DFT results

## alpha-gallium mononitride, scandium substituting for gallium paired with a native nitrogen interstitial, global-minimum configuration found for each charge state
HSE06 results
remark: not checked against measurements
ΔE_form at ε_vol = -1.5% (hydrostatic), q = +1, EF at VBM: 327 meV
ΔE_form at ε_vol = +1.5% (hydrostatic), q = +1, EF at VBM: -317 meV
change in defect formation energy at -2% biaxial strain in the (001) plane for charge state +1, with the Fermi level at the VBM: 977 meV
change in defect formation energy at +2% biaxial strain in the (001) plane for charge state +1, with the Fermi level at the VBM: -808 meV
formation enthalpy change of the defect in charge state +1 with uniaxial loading along [100] to -1% strain, preferred orientation, Fermi energy at the valence-band edge: 139 meV
formation enthalpy change of the defect in charge state +1 with uniaxial loading along [100] to +1% strain, preferred orientation, Fermi energy at the valence-band edge: -159 meV

## elementary step HCOOH* → HCOO* + H* on the Ru(0001) surface precovered by 1.3 chd nm⁻², 1.59 nm² cell, chd: 1,3-cyclohexadiene
r2SCAN+rVV10//rev-vdW-DF2 results
remark: the same calculation in rev-vdW-DF2 missed its lab check on clean surfaces' barriers; the search may have missed a lower arrangement of the layer; the clean surface's cell may differ in width
ΔΔE_TS (covered − clean, each vs. gas phase): -0.09 eV

## otherwise H-covered Ge(001)-2×1, reaction P(SiH3)3(g) → P(SiH3)2* + SiH3* (dissociative adsorption) at the two atoms of one dimer (bare Ge and bare Ge), 2.56 nm² cell
transition-state theory on HSE06-D3(BJ)//r2SCAN+rVV10 results
remark: r2SCAN+rVV10 missed its lab check on barriers
lg(k/s⁻¹), adsorbed state → TS, at 300 °C: 7.3
lg(k/s⁻¹), adsorbed state → TS, at 400 °C: 8.1
lg(k/s⁻¹), adsorbed state → TS, at 500 °C: 8.7

## pyridine adsorbed on α-cristobalite SiO2(101) with 4.9 Cl per nm², coverage 0.61 per nm², intact
HSE06-D3//r2SCAN+rVV10 results
remark: not checked against measurements
Ead (negative values indicate attraction to the surface): -0.42 eV

## rutile titanium(IV) oxide in P42/mnm, tetragonal, technetium substituting for titanium, N↑ − N↓ equivalent to 2 μB at q = +1 and 3 μB at q = 0
HSE06 results
remark: depends on the cell's size
ΔQ in the one-dimensional configuration coordinate diagram (+1/0): 3.20 amu^½ Å
max. atomic displacement, +1/0: 0.16 Å

## amorphous form of In2O3, 13 O atoms (those within 4 Å of the defect) at an O vacancy holding one H (charge -1; as H on metal; the missing O was bonded to 4 In; nearest metals In at 1.9 Å, In at 2.2 Å, In at 2.4 Å, In at 2.4 Å and In at 3.4 Å)
r2SCAN results
remark: not checked against measurements; a learned potential made the glass; it may ionize in a larger cell; metals trap two of the electrons, and in HSE06 such forms are almost never as stable as charge +1; includes a lasting rearrangement of the glass; without the cell's charged background, about 0.2 eV higher per unit of positive charge
average initial-state O 1s BE shift vs. the same atoms in the defect-free cell: 0.03 eV

## Ga-Zn-O in the amorphous phase (Ga:Zn at. ratio 1:5), Zn atom (bonded to 4 O at 1.96 to 2.06 Å), pristine, quenched model 3
r2SCAN results
remark: such values missed their lab check; a learned potential made the glass
⁶⁷Zn NQCC (C_Q): -19.3 MHz
electric field gradient asymmetry parameter: 0.77

## non-crystalline In–Ga–Zn oxide with [In]:[Ga]:[Zn] = 5:1:6, Zn atom (bonded to 4 O at 1.92 to 2.03 Å) (the higher in coupling of 2 such), pristine, quenched model 6
HSE06 on r2SCAN geometries results
remark: such values missed their lab check; a learned potential made the glass
⁶⁷Zn NQCC (C_Q): 12.8 MHz

## a-SiO_x with x = 1.75 (simulation cell: Si40O70), one N2 molecule
PBE0-D3(BJ) on r2SCAN+rVV10 geometries results
remark: not checked against measurements; the glass is a bond-switching model
gas permeation barrier, taken as the maximum insertion energy along the easiest path through the glass with respect to the free gas (median of 5 supercells): 1.08 eV
median diffusion activation energy ED (5 cells, maximum along the most favourable pathway through the glass, measured from the most stable site): 1.40 eV

## In-Ga-O in the amorphous phase (In:Ga at. ratio 2:1), In atom (bonded to 5 O; 3.21 Å from the defect) at interstitial H (charge -1; as a hydroxyl; nearest metals Ga at 2.4 Å, In at 2.7 Å, In at 2.8 Å, Ga at 2.8 Å and In at 3.0 Å)
r2SCAN results
remark: not checked against measurements; a learned potential made the glass; it may ionize in a larger cell; metals trap two of the electrons, and in HSE06 such forms are almost never as stable as charge +1; without the cell's charged background, about 0.2 eV higher per unit of positive charge; with the core hole its sign may differ
initial-state In 1s core-level binding energy shift relative to the In average in the defect-free film: 0.04 eV
initial-state chemical shift of the In 1s XPS binding energy from the same atom's defect-free value: 0.00 eV

## polar orthorhombic (Pca21) HfO2 with Ce on 6.25% of the cation sites, (001) film at +3% biaxial strain, one quasi-random Hf30Ce2O64 cell, uniform polarization reversal with the polar and spacer layers swapping roles
r2SCAN+rVV10 results
remark: not checked against measurements; the path passes a structure below both polar states
switching barrier Eb: 7.2 meV per formula unit

## amorphous In-Ga-Zn oxide (In:Ga:Zn = 2:3:1), O atom (bonded to 1 In and 2 Ga; 3.06 Å from the defect) at an O vacancy (charge 0; the missing O was bonded to 2 In, 1 Ga and 1 Zn; nearest metals Zn at 1.6 Å, Ga at 1.7 Å, In at 2.4 Å, In at 2.6 Å and In at 3.5 Å)
r2SCAN results
remark: not checked against measurements; a learned potential made the glass; with the core hole its sign may differ
initial-state O 1s core-level binding energy shift relative to the O average in the defect-free film: 0.29 eV
initial-state chemical shift of the O 1s XPS binding energy from the same atom's defect-free value: -0.28 eV

## vacuum-separated ZrO2 (001) slab containing 6 cation planes and constructed from the non-centrosymmetric orthorhombic structure (space group Pca2_1), P along c, 1×2 supercell, 2 × (OH⁻ on the P+ face, H⁺ on the P− face), 1 La_Zr and 1 H_i per 53 Å² cell, dopants in the surface cation layer of the P− face
r2SCAN+rVV10 results
remark: not checked against measurements
mean bond-vector displacement upon doping in cation plane 1, counted from the positive polarization face: 0.01 Å
mean bond-vector displacement upon doping in cation plane 2, counted from the positive polarization face: 0.01 Å
mean bond-vector displacement upon doping in cation plane 3, counted from the positive polarization face: 0.02 Å
mean bond-vector displacement upon doping in cation plane 4, counted from the positive polarization face: 0.05 Å
mean bond-vector displacement upon doping in cation plane 5, counted from the positive polarization face: 0.18 Å
mean bond-vector displacement upon doping in cation plane 6, counted from the positive polarization face: 0.31 Å

## (0001) surface of β-Si3N4 bearing 6.0 NH2 and 6.0 NH per square nanometer, band of the Si-N stretch of NH2 bonded to Hf and Si (4 modes per cell) at the reacting site before the step N-HfCl(NH2)2* + NH3 → N-Hf(NH2)3* + HCl (earlier: HfCl4 binds at N-H and loses Cl as HCl, then NH3 replaces the grafted group's Cl with NH2, releasing HCl (twice)), 1.5 nm² surface cell
PBEsol results
remark: such values missed their lab check in r2SCAN+rVV10; less sure, as it couples to atoms that were held
intensity-weighted mean harmonic frequency: 786 1/cm

## Si_Al defect near the interface between amorphous Al2O3 and the amorphous SiO2 beneath it, interface 2, depth 1.7 Å into a-Al2O3, 4 oxygen neighbors
HSE06 results
remark: one site in one model; includes a wider rearrangement of the stack; not converged with the cell's size; an unsure charge correction; this method missed its lab check
(+1/-1) charge transition level above the VBM of amorphous Al2O3: 4.41 eV
EC − Et (+1/-1, a-Al2O3): 1.02 eV
(+1/-1) charge transition level above the VBM of amorphous SiO2: 4.90 eV
EC − Et (+1/-1, a-SiO2): 2.57 eV

## a shorted capacitor of polar (Pca21) Hf0.5Zr0.5O2 (001) between W(110) electrodes, 8 cation planes thick, ordered alloy, bcc W strained to fit the film, abrupt single-domain model, polarization counted from cubic fluorite, with Nb in place of the metal of the electrode's first plane at its top interface, polarized toward the top interface
TASK on r2SCAN+rVV10 geometries results
remark: not checked against measurements
top-interface electron barrier change from the unmodified interface: -0.95 eV